r2SCAN gives tetragonal LaSrSe₂ (No. 123) (spin-orbit: if heavy) a r2SCAN square-wire resistivity ρ (w = 8 nm, T = 300 K, any SOC correction included) of 41.6 μΩ cm.